Calculated properties

We ran r2SCAN meta-GGA on the Ar_i defect in ferroelectric orthorhombic zirconium dioxide and found that its dNN(Ar–Zr) at q = +4 is 2.49 Å and its dNN(Ar–O) at q = -1 is 2.43 Å.